formula & case & method & remark & result \\
\hline
Ga vacancy near the interface of Al2O3 on GaN(0001) & 6.1 Å into the GaN from interface 1, the Ga face, (0001), of GaN against Al2O3, at a site bonded to 4 N & DFT (r2SCAN) & one site in one model; not converged with the cell's size; the same calculation in HSE06 missed its lab check & (-2/-3) charge transition level above the VBM of GaN 1.64 eV \\
N vacancy near the interface of SiO$_{2}$ on the polar faces of GaN & 5.9 Å into the GaN from interface 2, the N face, (000-1), of GaN against SiO2, at a site bonded to 4 Ga & HISS & one site in one model; a metastable level in HSE06; not converged with the cell's size; an unsure charge correction; the same calculation in HSE06 missed its lab check & (+3/+2) charge transition level above the VBM of GaN 1.20 eV \\